DFT results

[r2SCAN+rVV10] ThBi2 [P4/nmm]: absorption of a small sphere in water (400 to 700 nm) = 12 μm²/μm³, absorption of a small sphere in water (700 to 1350 nm) = 7.4 μm²/μm³
[r2SCAN meta-GGA] Ba2CaPt7B2 [R-3m]: absorption of a small sphere in water (400 to 700 nm) = 19 μm²/μm³, absorption of a small sphere in water (700 to 1350 nm) = 4.7 μm²/μm³
[r2SCAN meta-GGA] Sc3RhGa2 [#123]: absorption of a small sphere in water (400 to 700 nm) = 16 μm²/μm³, absorption of a small sphere in water (700 to 1350 nm) = 4.1 μm²/μm³
[r2SCAN meta-GGA] La2PtZn3Ga4 [#115]: absorption of a small sphere in water (400 to 700 nm) = 17 μm²/μm³, absorption of a small sphere in water (700 to 1350 nm) = 5.6 μm²/μm³
[r2SCAN meta-GGA] SrPd5Si2 [#71]: absorption of a small sphere in water (400 to 700 nm) = 21 μm²/μm³, absorption of a small sphere in water (700 to 1350 nm) = 5.5 μm²/μm³
[r2SCAN meta-GGA] Ca2MoNi3P4 [P-4m2]: absorption of a small sphere in water (400 to 700 nm) = 17 μm²/μm³, absorption of a small sphere in water (700 to 1350 nm) = 5.5 μm²/μm³
[r2SCAN meta-GGA] Sc5In2Si2 [#64]: absorption of a small sphere in water (400 to 700 nm) = 19 μm²/μm³, absorption of a small sphere in water (700 to 1350 nm) = 6.1 μm²/μm³
[r2SCAN meta-GGA] Cu5ZnIn2 [P4/mmm]: absorption of a small sphere in water (400 to 700 nm) = 17 μm²/μm³, absorption of a small sphere in water (700 to 1350 nm) = 3.9 μm²/μm³